First-principles data

delta-Pd2Al3, [0001]–[11-20] shear strain: +2.25% by N12 => density of states within about 0.2 eV of the Fermi energy 0.249 states/eV per atom, strain energy Es 0.965 meV/atom, shear stress σs 0.947 GPa
NbAl6 intermetallic [C2/m, no. 12], uniaxial strain ∥ [001]: +1.6% by TM => density of states within about 0.2 eV of the Fermi energy 0.481 states/eV per atom